Within DFT-PBEsol, NaCl-type SnP is found to have a calculated E_g of 0.00 eV.
Within DFT-r2SCAN, Li2PtH2 (I4/mmm) is found to have a calculated E_g of 0.00 eV.
NaPF6 (P312) was studied in DFT-r2SCAN, where its calculated E_g equals 8.58 eV.
As measured, Cu2ZnGeS4 (Pmn21) has a band gap of 2.25 eV (wurtz-stannite, direct). Within DFT-HSE06, wurtzite-stannite Cu2ZnGeS4 is found to have a calculated E_g of 1.82 eV.
Cs3NiH4F (P4/mmm) was studied in DFT-HSE06, where its calculated E_g equals 2.17 eV.
Within r2SCAN+rVV10, Ag2CdO(CO3) (Pmn21) is found to have a calculated E_g of 0.39 eV.
Li2MgSi (F-43m) was studied in DFT-HSE06, where its calculated E_g equals 0.45 eV.
Ba11Sb3Te5F21 (P3m1) was studied in HSE06+D3, where its calculated E_g equals 0.62 eV.